Calculated properties

When In5N2PSbAs [Cm, No. 8] is calculated with WC (remark: doubtful: it includes the strain energy of another functional's geometry), the mixing energy relative to In5N2PAs2 and In5N2PSb2 in the Imm2 structure is -0.046 meV/atom.